{"formula": "Mn2Co3Pd7", "sg": "P-3m1, #164", "xc": "DFT (r2SCAN)", "largest atomic moment [μB]": 4.05, "magnetisation [T]": 1.10, "size of the spin polarisation at Fermi level [%]": 51, "lead of parallel spins over the best other order [meV per magnetic atom]": 6}
{"formula": "corundum-type V2O3", "sg": "R-3c, #167", "experiment": "ordered moment = 1.2 μB (for V)", "xc": "r2SCAN+rVV10", "remark": "the magnetic order is undecided", "largest atomic moment [μB]": 1.35, "magnetisation [T]": 0.00}
{"formula": "Ti3Cu3O", "sg": "Fd-3m, #227", "xc": "DFT (r2SCAN)", "largest atomic moment [μB]": 0.26, "magnetisation [T]": 0.19, "size of the spin polarisation at Fermi level [%]": 13, "lead of parallel spins over the best other order [meV per magnetic atom]": 14}
{"formula": "AlTi15O32", "sg": "I-4m2, #119", "xc": "DFT (r2SCAN)", "remark": "the magnetic order is undecided", "largest atomic moment [μB]": 0.16, "magnetisation [T]": 0.02}
{"formula": "MnNi3Sn2", "sg": "P-3m1", "xc": "DFT (r2SCAN)", "largest atomic moment [μB]": 3.89, "magnetisation [T]": 0.00, "size of the spin polarisation at Fermi level [%]": 0.00, "lead of parallel spins over the best other order [meV per magnetic atom]": -44}
{"formula": "Ca6Zr7Tc(BO3)14", "sg": "P1, #1", "xc": "DFT (r2SCAN)", "remark": "the magnetic order is undecided", "largest atomic moment [μB]": 1.22, "magnetisation [T]": 0.01, "lead of parallel spins over the best other order [meV per magnetic atom]": 0.0}
{"formula": "Sc5ZrC4", "sg": "C2/m, #12", "xc": "DFT (r2SCAN)", "largest atomic moment [μB]": 0.09, "magnetisation [T]": 0.08, "size of the spin polarisation at Fermi level [%]": 33}
{"formula": "EuCoP", "sg": "P63/mmc, #194", "xc": "DFT (r2SCAN)", "largest atomic moment [μB]": 6.70, "magnetisation [T]": 1.18, "size of the spin polarisation at Fermi level [%]": 79}
{"formula": "Ba8Cu3(HAsO4)(AsO4)6(SO4)", "sg": "P1, #1", "xc": "r2SCAN+U", "remark": "the magnetic order is undecided", "largest atomic moment [μB]": 0.71, "magnetisation [T]": 0.01, "lead of parallel spins over the best other order [meV per magnetic atom]": -7}
{"formula": "Gd2MgHfO6", "sg": "P21/c", "xc": "r2SCANh", "largest atomic moment [μB]": 6.87, "magnetisation [T]": 0.00, "lead of parallel spins over the best other order [meV per magnetic atom]": -1}
{"formula": "Cu5O5N", "sg": "P-1, #2", "xc": "r2SCAN+U+rVV10", "largest atomic moment [μB]": 0.65, "magnetisation [T]": 0.00}
{"formula": "PrNiB", "sg": "P4/nmm, #129", "xc": "MS2", "remark": "4f moments left out", "largest atomic moment [μB]": 0.30, "magnetisation [T]": 0.00, "size of the spin polarisation at Fermi level [%]": 0.00, "lead of parallel spins over the best other order [meV per magnetic atom]": -20}
{"formula": "Sr5CuO3(O2)3", "sg": "P2/m, #10", "xc": "r2SCAN+U+rVV10", "largest atomic moment [μB]": 0.52, "magnetisation [T]": 0.00, "lead of parallel spins over the best other order [meV per magnetic atom]": -158}
{"formula": "Nb10O23", "sg": "C2/m, #12", "xc": "DFT (r2SCAN)", "largest atomic moment [μB]": 0.14, "magnetisation [T]": 0.03, "size of the spin polarisation at Fermi level [%]": 11}
{"formula": "KMo4O8", "sg": "I4/m, #87", "xc": "r2SCAN+U+rVV10", "largest atomic moment [μB]": 1.32, "magnetisation [T]": 0.62, "size of the spin polarisation at Fermi level [%]": 100, "lead of parallel spins over the best other order [meV per magnetic atom]": 9}
{"formula": "Mg4VS5", "sg": "I4/m, #87", "xc": "r2SCAN+rVV10", "largest atomic moment [μB]": 2.44, "magnetisation [T]": 0.00, "lead of parallel spins over the best other order [meV per magnetic atom]": -33}